We ran r2SCAN+U on Cr2 O24 P6 Sn1 Ti3 in P1, #1 and found that its mean Bader basin volume (Cr) is 12.2 Å³, its mean Bader basin volume (Ti) is 7.6 Å³, its mean Bader basin volume (Sn) is 9.7 Å³, its mean Bader basin volume (P) is 2.8 Å³ and its mean Bader basin volume (O) is 15.6 Å³.

We ran r²SCAN on V6CN2 in P42/mnm and found that its mean Bader basin volume (V) is 11.0 Å³, its mean Bader basin volume (C) is 11.2 Å³ and its mean Bader basin volume (N) is 9.8 Å³.

When Ag14 Cu1 In1 in Amm2, #38 is calculated with r²SCAN, the mean Bader basin volume (Cu) is 14.3 Å³, the mean Bader basin volume (Ag) is 17.4 Å³ and the mean Bader basin volume (In) is 17.8 Å³.

When hexagonal PuAl3 in P63/mmc is calculated with r²SCAN, the mean Bader basin volume (Pu) is 22.6 Å³ and the mean Bader basin volume (Al) is 18.1 Å³.

We ran r²SCAN on Ba2 Cu3 O6 in P2/m, #10 and found that its mean Bader basin volume (Ba) is 24.5 Å³, its mean Bader basin volume (Cu) is 12.2 Å³ and its mean Bader basin volume (O) is 14.6 Å³.

When Al1 In1 Mg1 S4 in I-4, #82 is calculated with r²SCAN, the mean Bader basin volume (Mg) is 6.4 Å³, the mean Bader basin volume (In) is 18.8 Å³, the mean Bader basin volume (Al) is 5.2 Å³ and the mean Bader basin volume (S) is 34.5 Å³.

We ran r2SCAN+rVV10 on Al2 Eu1 S2 Se2 in Cccm, #66 and found that its mean Bader basin volume (Eu) is 21.3 Å³, its mean Bader basin volume (Al) is 5.5 Å³, its mean Bader basin volume (Se) is 35.7 Å³ and its mean Bader basin volume (S) is 32.4 Å³.

We ran r²SCAN on Pt2 Sr1 Zr2 in I4/mmm, #139 and found that its mean Bader basin volume (Sr) is 19.7 Å³, its mean Bader basin volume (Zr) is 16.4 Å³ and its mean Bader basin volume (Pt) is 33.3 Å³.

We ran r²SCAN on Cu6GaO8Cl in Fm-3m and found that its mean Bader basin volume (Cu) is 10.1 Å³, its mean Bader basin volume (Ga) is 7.6 Å³, its mean Bader basin volume (Cl) is 26.9 Å³ and its mean Bader basin volume (O) is 10.7 Å³.

When Cr1 Mn1 S4 Zn1 in Imma, #74 is calculated with r²SCAN, the mean Bader basin volume (Zn) is 13.4 Å³, the mean Bader basin volume (Mn) is 10.0 Å³, the mean Bader basin volume (Cr) is 9.6 Å³ and the mean Bader basin volume (S) is 23.5 Å³.

We ran r2SCAN+rVV10 on C18H15BrF3NO in P1, #1 and found that its mean Bader basin volume (C) is 9.8 Å³, its mean Bader basin volume (H) is 6.3 Å³, its mean Bader basin volume (O) is 18.7 Å³, its mean Bader basin volume (N) is 13.5 Å³, its mean Bader basin volume (Br) is 37.0 Å³ and its mean Bader basin volume (F) is 15.3 Å³.

When La2Co2Zn2C in C2/m is calculated with r²SCAN, the mean Bader basin volume (La) is 22.6 Å³, the mean Bader basin volume (Co) is 15.9 Å³, the mean Bader basin volume (Zn) is 19.8 Å³ and the mean Bader basin volume (C) is 13.4 Å³.

When Au2Sb3Xe2F19 in P-1 is calculated with r2SCAN+rVV10, the mean Bader basin volume (Au) is 19.2 Å³, the mean Bader basin volume (Sb) is 8.2 Å³, the mean Bader basin volume (Xe) is 39.5 Å³ and the mean Bader basin volume (F) is 15.4 Å³.

We ran r²SCAN on As1 At1 O5 in Cc, #9 and found that its mean Bader basin volume (As) is 7.9 Å³, its mean Bader basin volume (At) is 15.1 Å³ and its mean Bader basin volume (O) is 17.1 Å³.

We ran r2SCAN+rVV10 on As1 Sn1 Y2 in R-3m, #166 and found that its mean Bader basin volume (Y) is 16.6 Å³, its mean Bader basin volume (Sn) is 40.8 Å³ and its mean Bader basin volume (As) is 33.0 Å³.

When Na2 Ni1 O2 in Cmc21, #36 is calculated with r2SCAN+U, the mean Bader basin volume (Na) is 8.2 Å³, the mean Bader basin volume (Ni) is 13.1 Å³ and the mean Bader basin volume (O) is 14.3 Å³.

We ran r²SCAN on Lu2 O11 Ti4 in C2/c, #15 and found that its mean Bader basin volume (Lu) is 12.0 Å³, its mean Bader basin volume (Ti) is 6.9 Å³ and its mean Bader basin volume (O) is 13.2 Å³.

When Al1 Co1 Si1 in F-43m, #216 is calculated with r²SCAN, the mean Bader basin volume (Co) is 18.4 Å³, the mean Bader basin volume (Al) is 5.5 Å³ and the mean Bader basin volume (Si) is 16.6 Å³.

We ran r²SCAN on Cr1 Li3 Se6 V2 in C2/m, #12 and found that its mean Bader basin volume (Li) is 3.8 Å³, its mean Bader basin volume (Cr) is 10.6 Å³, its mean Bader basin volume (V) is 10.8 Å³ and its mean Bader basin volume (Se) is 29.9 Å³.

When In1 Na2 Pu1 Te4 in P2/m, #10 is calculated with r2SCAN+rVV10, the mean Bader basin volume (Na) is 10.2 Å³, the mean Bader basin volume (In) is 20.4 Å³, the mean Bader basin volume (Pu) is 22.9 Å³ and the mean Bader basin volume (Te) is 46.5 Å³.

We ran r2SCAN+rVV10 on Br6 Hg1 Li2 Pd1 in P1, #1 and found that its mean Bader basin volume (Li) is 4.0 Å³, its mean Bader basin volume (Hg) is 22.8 Å³, its mean Bader basin volume (Pd) is 18.6 Å³ and its mean Bader basin volume (Br) is 35.3 Å³.

When Ca2 In1 Pt2 Sn3 in Cm, #8 is calculated with r²SCAN, the mean Bader basin volume (Ca) is 14.2 Å³, the mean Bader basin volume (Pt) is 27.1 Å³, the mean Bader basin volume (In) is 23.6 Å³ and the mean Bader basin volume (Sn) is 25.3 Å³.

When LaMg3P3 in R-3 is calculated with r²SCAN, the mean Bader basin volume (La) is 22.2 Å³, the mean Bader basin volume (Mg) is 6.7 Å³ and the mean Bader basin volume (P) is 41.5 Å³.

When ordered Mg0.75Hg0.25S in Pmn21, #31 is calculated with r²SCAN, the mean Bader basin volume (Mg) is 6.4 Å³, the mean Bader basin volume (Hg) is 25.0 Å³ and the mean Bader basin volume (S) is 35.9 Å³.

We ran r2SCAN+rVV10 on O2 Pt1 Rb3 in Pnnm, #58 and found that its mean Bader basin volume (Rb) is 26.5 Å³, its mean Bader basin volume (Pt) is 33.8 Å³ and its mean Bader basin volume (O) is 16.6 Å³.

We ran r²SCAN on RbTlMoO4 in P21/m and found that its mean Bader basin volume (Rb) is 26.4 Å³, its mean Bader basin volume (Tl) is 31.7 Å³, its mean Bader basin volume (Mo) is 11.2 Å³ and its mean Bader basin volume (O) is 18.2 Å³.

We ran r2SCAN+rVV10 on C16H12FeN8 in C2/c and found that its mean Bader basin volume (Fe) is 7.8 Å³, its mean Bader basin volume (C) is 9.9 Å³, its mean Bader basin volume (N) is 15.8 Å³ and its mean Bader basin volume (H) is 6.3 Å³.

We ran r2SCAN+rVV10 on Ge2 S6 Sn1 Sr1 in C2/c, #15 and found that its mean Bader basin volume (Sr) is 18.3 Å³, its mean Bader basin volume (Sn) is 24.6 Å³, its mean Bader basin volume (Ge) is 13.5 Å³ and its mean Bader basin volume (S) is 30.2 Å³.

When Ba8 In2 Ni1 in C2/m, #12 is calculated with r²SCAN, the mean Bader basin volume (Ba) is 48.7 Å³, the mean Bader basin volume (Ni) is 40.2 Å³ and the mean Bader basin volume (In) is 65.2 Å³.

We ran r2SCAN+rVV10 on Cu1 Sn1 Te3 Y1 in Pnma, #62 and found that its mean Bader basin volume (Y) is 16.1 Å³, its mean Bader basin volume (Cu) is 16.1 Å³, its mean Bader basin volume (Sn) is 25.2 Å³ and its mean Bader basin volume (Te) is 37.4 Å³.

When Al3 Au4 Cu2 in C2/c, #15 is calculated with r²SCAN, the mean Bader basin volume (Cu) is 13.0 Å³, the mean Bader basin volume (Au) is 23.4 Å³ and the mean Bader basin volume (Al) is 6.9 Å³.

When NiCuGa4 in I4/mcm is calculated with r²SCAN, the mean Bader basin volume (Ni) is 12.9 Å³, the mean Bader basin volume (Cu) is 13.3 Å³ and the mean Bader basin volume (Ga) is 15.3 Å³.